Calculated properties

Q: What does r2SCAN+rVV10 give for Rb3Cu3Se2S (Cmcm) (no spin)?
A: The ΔEf is -0.81 eV per atom.

Q: What does DFT (r2SCAN) give for CeNi4In (F-43m)?
A: The ΔEf is -0.34 eV per atom.

Q: What does DFT (r2SCAN) give for NdLuO2Se (Pnnm)?
A: The ΔEf is -3.30 eV per atom.

Task: estimate the DFT (r2SCAN) result for Sm2Pd2Pb (P4/mbm).
Answer: ΔEf -0.89 eV per atom

Task: estimate the DFT (PBE) result for BaIr (P6_3/mmc).
Answer: ΔEf -0.23 eV per atom

Task: estimate the DFT (PBE) result for antiperovskite Lu3InN (Pm-3m).
Answer: ΔEf -0.96 eV per atom

Task: estimate the r2SCAN+rVV10 result for Sn2P2Se6 (P2_1/c).
Answer: ΔEf -0.29 eV per atom

Task: estimate the DFT (r2SCAN) result for MgGaAlO4 (Imma).
Answer: ΔEf -2.81 eV per atom

Q: What does r2SCAN+rVV10 give for TlZrTe2 (R-3m)?
A: The ΔEf is -0.77 eV per atom.

Q: What does r2SCAN+rVV10 give for TlSc2InSe4 (R-3m) (no spin)?
A: The ΔEf is -1.40 eV per atom.

Q: What does r2SCAN+rVV10 give for LaRhH (Cmcm)?
A: The ΔEf is -0.56 eV per atom.

Q: What does DFT (r2SCAN) give for NbNiGe (Pnma)?
A: The ΔEf is -0.53 eV per atom.